Formula; Symmetry; Functional; Formation energy per atom [eV/atom]
MgNi6In8; R-3; DFT (r2SCAN); -0.23
EuHfO₈P₂; C2/m; DFT (r2SCAN); -3.04
Ge₄La₂MnPt₃; P4̄m2; DFT (r2SCAN); -0.96
AuInPtZr; F4̄3m; DFT (r2SCAN); -0.72